DFT results

FeOHF in R3m, no. 160, (112̄0) slab by r²SCAN+rVV10 => VBM depth below vacuum 3.39 eV
TiCuGd₂O₆ in P2₁/c, no. 14 by HSE06, on the structure from r²SCAN+U => ε_inf 4.85